Computed values

We ran DFT (r2SCAN) on Mo at the coincidence-site-lattice interface Cu(111)/bcc Ta(110) (one impurity atom per 0.78 nm², near-coincidence match of 14:10 surface cells, in-plane rotation 10.2°, misfit accommodated by straining the tantalum 3.1% and -2.7%) (remark: not checked against measurements; an idealized interface, with no sites tried inside the Ta) and found that its solute binding energy at the most stable site relative to a substitutional site in bulk Cu, negative if bound is -1.19 eV.

When Pbcn HfO2 (101) (Δμ_H2O = -1.5 eV relative to a free H2O molecule at 0 K, lowest-energy termination found) is calculated with r²SCAN+rVV10 (remark: not checked against measurements), the surface water coverage is 4.9 H2O per nm².

We ran PBE0-D3(BJ)//ωB97X-D3(BJ) on the gas-phase dissociative ionization e⁻ + ScCl2(NMe2) → ScCl2 + NMe2⁺ (rearranged) + 2 e⁻ (remark: not checked against measurements) and found that its thermodynamic energy threshold E_thr at 0 K is 9.77 eV.

When randomly placed Ge atoms on Ta sites in Ta (Im-3m) (concentration of 12.0 per 100 host sites) is calculated with DFT (PBEsol), the mass density is 16.1 g/cc and the volume dilatation referred to a perfect lattice of as many sites (uncertain by no less than 0.5 percentage points) is -1.5 %.

When Se_N-doped cubic BN (F-43m) at 6.25% N-site occupancy (5.3×10^21 cm^-3) (without spin-orbit coupling, periodic arrangement of neutral dopant atoms, undoped bulk r2SCAN cell dimensions) is calculated with LAK on r²SCAN geometries (remark: not checked against measurements), the centre of the Se d level in the conduction band measured from the top of the valence band is 8.16 eV, the lower edge of the Se d level in the conduction band relative to the VBM is 7.98 eV, the upper edge of the Se d level in the conduction band relative to the VBM is 8.43 eV, the proportion of states occupied in the conduction-band Se d level is 0.0 % and the dopant (Se) contribution to the Se d level within the conduction band (CB) is 32 %.

We ran LC-ωPBE-D3(BJ)/SMD//B3LYP-D4 on the aqueous cleavage of the Mo-O bond of MoO2(OH)-OMoO2OH (a cluster model of MoO3) by F⁻ (3 further explicit waters, etchant at 1 mol/L, a path on which the metal first binds the new group) (remark: this method missed its lab check; includes the metal's uptake of water; the metal may hold too few waters; forms with a further bridge, which can be much lower, were left out) and found that its ΔG of the intermediate vs. separated reactants (bond intact, new ligand other than H2O on the metal, 25 °C) is -42.0 kJ/mol, its ΔG‡ of the second TS (Mo–O scission with H transfer, 25 °C) measured from the separated reactants is -10.1 kJ/mol and its Gibbs energy ΔG of the post-reactive complex relative to the reactants at infinite separation (25 °C) is -19.3 kJ/mol.

We ran DD-RSH-CAM on Pb incorporated on the Cd sublattice in ordered Mg0.75Cd0.25Te (P-43m) (atomically ordered alloy) and found that its zero-phonon energy for electron capture at a centre of charge +1 is 2.25 eV, its Franck-Condon shift d_FC for capture of an electron by a center of charge +1 is 0.29 eV, its mean phonon energy ħω for electron capture at q = +1 is 24 meV, its Huang–Rhys factor S (lower bound, electron capture, q = +1) is 12.1, its classical barrier height E_b for radiationless electron capture at defect charge +1 is 3.36 eV and its vertical emission energy for radiative electron capture by the +1 state is 1.96 eV.

When an O atom (bonded to 4 In; 2.56 Å from the defect) at an O vacancy holding two H (charge +2; as one H on metal and a hydroxyl; the missing O was bonded to 4 In; nearest metals In at 1.9 Å, In at 2.0 Å, In at 2.4 Å, In at 2.6 Å and In at 3.3 Å) in amorphous InZnO_x (In/Zn = 2/1) is calculated with HSE06 on r²SCAN geometries (remark: such values missed their lab check; a learned potential made the glass; includes a lasting rearrangement of the glass), the NQCC C_Q for ¹⁷O is 1.86 MHz.

When an As vacancy near the interface of pseudomorphic In0.5Al0.5As on In0.5Ga0.5As(001) (3.7 Å into the In0.5Ga0.5As from interface 1, at a site bonded to 2 Ga + 2 In) is calculated with hybrid DFT (HSE06) (remark: one site in one model; a metastable level; this method missed its lab check), the (+3/+2) charge transition level above the VBM of In0.5Ga0.5As is 0.00 eV, the CTL (+3/+2) depth below the In0.5Ga0.5As CBM is 0.51 eV, the (+3/+2) charge transition level above the VBM of In0.5Al0.5As is 0.22 eV and the CTL (+3/+2) depth below the In0.5Al0.5As CBM is 1.11 eV.

When a Ga atom (neighbours O at 1.83, 1.90, 2.12 and 2.24 Å; H at 1.58 Å; nearest metal Ga at 2.88 Å; 1.58 Å from the defect) at an O vacancy holding two H (charge +2; as one H on metal and a hydroxyl; the missing O was bonded to 3 Ga; nearest metals Ga at 1.9 Å, Ga at 2.2 Å, Ga at 2.3 Å, In at 3.5 Å and Ga at 3.7 Å) in amorphous InGaO_x (In/Ga = 1/5) is calculated with r²SCAN ΔSCF (remark: not checked against measurements; a learned potential made the glass; without the cell's charged background, about 0.2 eV higher per unit of positive charge), the E_B(Ga 2p) − ⟨E_B(Ga 2p, defect-free film)⟩ is 0.19 eV.

When the reaction Mo(cyclo[CCHCHCHCH])(Cp)* → Mo(Cp)* + cyclo[CCHCHCHCH]* on Mo(321) is calculated with harmonic transition-state theory on rev-vdW-DF2 (remark: this method missed its lab check on barriers; an adsorbate's ring lies on the surface, and has nearly left its metal), the log10 k_f(200 °C) in s⁻¹ is 8.9, the log10 k_f(300 °C) in s⁻¹ is 9.6 and the log10 k_f(400 °C) in s⁻¹ is 10.1.

We ran ωB97M-V/SMD//B3LYP-D4 on the aqueous cleavage of the Si-O bond of Si(OH)2-O in the ring Si(OH)2O(SiH2O)3 (a cluster model of SiO2) by two HF (extra explicit H2O: 3, etchant: 1 mol/L, preassociated, mechanism: associative) (remark: this method missed its lab check) and found that its ΔG of the reactant complex vs. separated reactants (25 °C) is 28.4 kJ/mol, its Gibbs energy of activation Δ‡G for TS1 measured from the isolated reactants (formation of the Si-F bond, 25 °C) is 50.1 kJ/mol, its relative free energy ΔG of the adduct IM1 at 25 °C (separated reactants taken as zero) is 49.7 kJ/mol, its Gibbs free energy of the second intermediate (adduct) relative to the separated reactants at 25 °C is 17.0 kJ/mol, its ΔG of TS3 vs. separated reactants (Si-O bond breaking, 4 H transfers, 25 °C) is 53.6 kJ/mol and its Gibbs energy ΔG of the post-reactive complex relative to the reactants at infinite separation (25 °C) is 13.2 kJ/mol.

We ran HSE06 on r²SCAN+rVV10 geometries on a freestanding Hf0.5Zr0.5O2 membrane with (001) faces and 8 cation layers, derived from the tetragonal P42/nmc polymorph (indices based on a 3.6 × 3.6 × 5.2 Å unit cell, layered Hf/Zr ordering, 2 adsorbed H2O per face, 26 Å² surface cell) (remark: not checked against measurements; it may have no barrier to the lower form; sensitive to the arrangement of H; only metastable; the k-mesh can miss a band edge) and found that its ionization energy (IE) on the side with the higher vacuum energy is 6.69 eV, its E_vac − E_VBM at the surface with the lower E_vac is 5.83 eV, its E_vac − E_CBM at the surface with the higher vacuum level is 1.46 eV, its electron affinity of the surface with the lower vacuum level is 0.60 eV and its theoretical E_g (counting any surface states) is 5.23 eV.

When a C atom (bonded to 3 H and N; 5.4 Å above the adsorbate-free surface's top heavy atom; one of 4 alike) of intact adsorbed HfCp(NMe2)3 on hydroxylated (001) face of anatase-phase TiO2 bearing 4.7 terminal OH groups per square nanometer (areal coverage of 0.78 per square nanometer) is calculated with r²SCAN+rVV10 (remark: the real surface's full reconstruction is left out; at best metastable, as a reacted form is lower), the shortest C–H bond length is 1.09 Å, the d_max(C–H) is 1.10 Å and the d(C–N) is 1.45 Å.

We ran r²SCAN on r²SCAN+rVV10 geometries on a C atom (bonded to 2 O and C, and to N of the surface) of intact adsorbed EtCOOH on clean cubic TaN(100) in a distorted geometry (areal coverage of 0.65 per square nanometer) (remark: the thin slab distorts; the surface is metastable, as it has a lower form; at best metastable, as a reacted form is lower) and found that its ground-state Bader charge of C is 1.30 e, its final-state partial charge on C from Bader analysis, including the charge of the core hole is 0.17 e and its increase in the adsorbate's Bader electron population with the core hole (an overestimate of the charge transfer) is 0.97.

When the reaction (O)2Zr(C5H5)(NMe2)* + H2O → (O)2Zr(C5H5)(OH)* + HNMe2 (co-reactant's ligand exchange; following O-H* + ZrCp(NMe2)3 → O-Zr(C5H5)(NMe2)2* + HNMe2 and then O-H* + O-Zr(C5H5)(NMe2)2* → (O)2Zr(C5H5)(NMe2)* + HNMe2; the grafted Zr is bonded to two O of the surface) on SiO2 (amorphous, OH coverage 4.1 nm⁻²) (simulation cell of area 1.45 nm²) is calculated with transition-state theory on HSE06-D3(BJ)//r²SCAN+rVV10 (remark: r2SCAN+rVV10 missed its lab check on barriers; a higher saddle may lie on the way; one patch of a glass that a learned potential made; the reference surface relaxed to a lower form), the log10 reaction rate (s⁻¹ per free site, from the gas, 1 Torr, 100 °C) is 2.0, the log10 reaction rate (s⁻¹ per free site, from the gas, 1 Torr, 200 °C) is 2.0, the log10 reaction rate (s⁻¹ per free site, from the gas, 1 Torr, 300 °C) is 2.0, the log10 reaction rate (s⁻¹ per free site, from the gas, 1 Torr, 400 °C) is 2.0, the decadic logarithm of the unimolecular rate constant (s⁻¹) for reaction of the adsorbed complex at 100 °C is 3.2 and the decadic logarithm of the unimolecular rate constant (s⁻¹) for reaction of the adsorbed complex at 200 °C is 4.8.